[HISS] Pb₄Sn₂S₃Se₃ in P1, Ge-on-Pb substitution (GePb) (site 4 of 4), 1 in 8: calculated max. energy gap near E_F = 1.454 eV, calculated E_LUMO − E_HOMO = 1.454 eV
[M06-SX] Sn₃Ge₄Te₇ in Cm, Pb-on-Sn substitution (PbSn) (site 3 of 3), 1 in 12 (remark: doubtful: the cells may differ in a second way, such as a distortion that only some of them made, so their differences needn't come from the stated change): calculated max. energy gap near E_F = 0.673 eV, calculated E_LUMO − E_HOMO = 0.673 eV
[DD-RSH-CAM] MgZnGa₄O₈ in C2/m, neutral Ga vacancy (VGa) (4-fold site), 28-atom cell (remark: doubtful: the result may owe much to the strain of another method's geometry): calculated max. energy gap near E_F = 3.027 eV, calculated E_LUMO − E_HOMO = 3.027 eV; vs experiment: undoped Zn0.5Mg0.5Ga2O4 (alloy, spinel, Fd-3m): band gap 4.75 eV (single crystal)
[DD-r²SCANH] ZnCrPO₅ in P-1: calculated max. energy gap near E_F = 5.182 eV, calculated E_LUMO − E_HOMO = 5.182 eV, maximum atom-resolved spin moment = 2.848 Bohr magnetons
[DD-RSH-CAM] Sr₃AsClBr₂ in P4/mmm, neutral antisite Cl on the Br sublattice (ClBr), 28-atom cell: calculated max. energy gap near E_F = 2.865 eV, calculated E_LUMO − E_HOMO = 2.865 eV
[HSE06 hybrid DFT] TlBr₂I in C2/m: calculated max. energy gap near E_F = 2.396 eV, calculated E_LUMO − E_HOMO = 2.396 eV
[DD-r²SCANH] LiZn2GaO4 in I-42m, neutral Zn vacancy, 32-atom cell (remark: doubtful): calculated max. energy gap near E_F = 2.442 eV
[DFT-LDA] ordered Sc₀.₇₅Al₀.₂₅N in Pmmm, Pb-on-Sc substitution (PbSc) (site 2 of 2), 1 in 12: calculated max. energy gap near E_F = 0.519 eV, calculated E_LUMO − E_HOMO = 0.000 eV